First-principles data

BiLi7S2 (space group I4/mmm)
functional: r²SCAN+rVV10
formation energy from the elements: -1.10 eV atom⁻¹